Compound	System	Functional	Remark	Result
a free-standing (101) film of 8 cation layers cut from polar orthorhombic (Pca21) HfO2	polar axis c, at +3% biaxial strain, bare	HSE06 on r2SCAN+rVV10 geometries	not checked against measurements; it may have no barrier to the lower form; only metastable; the k-mesh can miss a band edge	electron affinity (from the bulk band edge, polarization's positive face) 0.57 eV; electron affinity (from the bulk band edge, polarization's negative face) 2.11 eV
unsupported (100) nanosheet comprising 5 cationic layers of orthorhombic Pca21-Hf$_{0.5}$Zr$_{0.5}$O$_{2}$	polar axis: c, ordering: alternate Hf and Zr planes, adsorbates: none	r2SCAN+rVV10	not checked against measurements; the k-mesh can miss a band edge	electron affinity (from the bulk band edge, polarization's positive face) 3.33 eV; electron affinity (from the bulk band edge, polarization's negative face) 3.45 eV
free-standing (010) slab of monoclinic (P21/c) ZrO$_{2}$ with 5 cation layers	zero adsorbate coverage	HSE06 on r2SCAN+rVV10 geometries	not checked against measurements; it may have no barrier to the lower form; only metastable; the k-mesh can miss a band edge	electron affinity (from the bulk band edge, face with the higher vacuum level) 3.62 eV; electron affinity (from the bulk band edge, face with the lower vacuum level) 3.49 eV